First-principles data

compound, symmetry, case, theory, result
rhombohedral C2HfSi (11-20), R3m, thickness t = 4.9 Å, DFT-PBEsol, E_surf 1.95 J/m²
rhombohedral Al2LuO6Y, R32, -, DFT-PBEsol, density 6.948 g/cm³; mean nearest-neighbor separation 1.944 Å; unit cell dimension a 5.231 Å; unit-cell parameter c 12.52 Å; average distance from Y to its 3 nearest neighbors 2.212 Å; average distance from Lu to its 3 nearest neighbors 2.165 Å
orthorhombic ordered Ge0.5Si0.5O2 (1 0 0), Pmn2_1, thickness t = 4.2 Å, PBE+D3(BJ), computed electronic band gap 0.24 eV
rhombohedral antimony (11-20), -, thickness t = 8.8 Å, DFT-PBE, E_surf 0.33 J/m²
monoclinic ordered Hf0.5Ti0.5O2 (0 0 1), C2/m, thickness t = 14.4 Å, DFT (r2SCAN), ionization energy 6.46 eV
Au3Zn, Pm-3m, "(111) surface, 9.3 Å film", SevenNet-l3i5 (machine-learned potential), E_surf 0.63 J/m²
rhombohedral PbSSeSn (11-20), R3m, thickness t = 4.3 Å, DFT-PBE, ionization energy 4.71 eV
rhombohedral nickel(II) telluride, R-3m, "nanosheet, 2 layers thick", DFT (LDA), cleavage energy E_cl 0.65 J/m²